DFT results

formula  system  theory  remark  result
InGaZnO4 (amorphous)  Ga atom (bonded to 4 O; 2.67 Å from the defect) at interstitial H (charge -1; as a hydroxyl; nearest metals Ga at 2.7 Å, In at 2.8 Å, In at 2.8 Å, Zn at 2.9 Å and In at 2.9 Å)  r²SCAN  such values missed their lab check; a learned potential made the glass; it may ionize in a larger cell; metals trap two of the electrons, and in HSE06 such forms are almost never as stable as charge +1  quadrupole interaction constant C_Q of the ⁷¹Ga nucleus 18.5 MHz; asymmetry parameter η of the electric field gradient tensor 0.69
Ga2O3 (amorphous)  Ga atom (bonded to 4 O at 1.82 to 1.92 Å), defect-free, quenched sample 4  LAK on r2SCAN geometries  such values missed their lab check; a learned potential made the glass; the sign means little, as η is near 1  quadrupole interaction constant C_Q of the ⁷¹Ga nucleus -20.0 MHz
In-Ga-Zn oxide (amorphous, 1:3:2 metal atomic ratio)  Ga atom (with a share of the trapped electrons; neighbours O at 1.84, 1.96 and 2.03 Å; nearest metal Zn at 2.53 Å; 1.61 Å from the defect) at an O vacancy (charge 0; the missing O was bonded to 1 In, 1 Ga and 1 Zn; nearest metals Zn at 1.5 Å, Ga at 1.6 Å, In at 2.5 Å, Ga at 3.1 Å and Ga at 3.1 Å)  HSE06 on r2SCAN geometries  such values missed their lab check; a learned potential made the glass  quadrupole interaction constant C_Q of the ⁷¹Ga nucleus -26.1 MHz; asymmetry parameter η of the electric field gradient tensor 0.83
amorphous In-Ga-O with In:Ga = 2:1  Ga atom (bonded to 6 O; 3.47 Å from the defect) at interstitial H (charge -1; as H on metal; nearest metals In at 1.9 Å, Ga at 2.4 Å, In at 2.6 Å, Ga at 2.9 Å and In at 3.0 Å)  r²SCAN  such values missed their lab check; a learned potential made the glass; usually not the lowest form at this charge  quadrupole interaction constant C_Q of the ⁷¹Ga nucleus 16.6 MHz; asymmetry parameter η of the electric field gradient tensor 0.71
amorphous Ga-Zn-O with Ga:Zn = 1:1  Ga atom (bonded to 4 O at 1.81 to 1.88 Å), defect-free, quenched sample 2  LAK on r2SCAN geometries  such values missed their lab check; a learned potential made the glass  quadrupole interaction constant C_Q of the ⁷¹Ga nucleus 14.7 MHz
amorphous In-Ga oxide (In:Ga = 1:1)  Ga atom (bonded to 4 O; to 5 O without the defect; 2.27 Å from the defect) at an O vacancy holding two H (charge +2; as one H on metal and a hydroxyl; the missing O was bonded to 1 In and 2 Ga; nearest metals In at 2.0 Å, Ga at 2.2 Å, Ga at 2.2 Å, Ga at 3.2 Å and In at 3.3 Å)  r²SCAN  such values missed their lab check; a learned potential made the glass; the structure isn't a minimum in HSE06  quadrupole interaction constant C_Q of the ⁷¹Ga nucleus 18.5 MHz; asymmetry parameter η of the electric field gradient tensor 0.78
amorphous Ga-Zn-O with Ga:Zn = 2:1  Ga atom (bonded to 4 O; 3.76 Å from the defect) at an O vacancy holding one H (charge -1; as H on metal; the missing O was bonded to 2 Ga and 1 Zn; nearest metals Ga at 1.3 Å, Ga at 2.0 Å, Zn at 2.1 Å, Ga at 3.1 Å and Ga at 3.3 Å)  LAK on r2SCAN geometries  such values missed their lab check; a learned potential made the glass; metals trap two of the electrons, and in HSE06 such forms are almost never as stable as charge +1  quadrupole interaction constant C_Q of the ⁷¹Ga nucleus 21.9 MHz
amorphous Ga-Zn oxide (Ga:Zn = 5:1)  Ga atom (bonded to 4 O; to 5 O without the defect; 3.45 Å from the defect) at an O vacancy holding one H (charge +1; as H on metal; the missing O was bonded to 2 Ga and 2 Zn; nearest metals Ga at 1.9 Å, Zn at 2.0 Å, Zn at 2.3 Å, Ga at 2.4 Å and Ga at 3.2 Å)  LAK on r2SCAN geometries  such values missed their lab check; a learned potential made the glass  quadrupole interaction constant C_Q of the ⁷¹Ga nucleus 17.4 MHz